Simulation summary

Within GGA-PBEsol, Ni2GeSi (P21/m) (+1.6% equibiaxial strain in (100), other strain components zero) (remark: doubtful) is found to have an energy relative to the unstrained cell of 6.407 meV/atom. Within MACE-MPA-0 (machine-learned potential), FeCoPt2B4 (Pm) (+1.6% equibiaxial strain in (100), other strain components zero) (remark: doubtful: it relaxed to a cell whose proportions differ from the given one's by over 8%) is found to have an energy relative to the unstrained cell of 5.112 meV/atom and a mean in-plane stress, positive in tension of 4.937 GPa.